With RPBE, we obtain for regular Hf-O bond near the a-HfO2/a-SiO2 interface (2.1 Å into the amorphous HfO2 from interface 1, total charge 0, reaction: among the atoms of Hf-O + H2O, a step that breaks Hf-O, Hf-O, Hf-O and O-H and forms Hf-O, Hf-O, Hf-O, Hf-O, Hf-O and O-H) (remark: one path at one site in one model; a more direct path may be much lower; not checked against measurements) an ETS − E(site⁰) − E(H2O, gas) of 2.54 eV.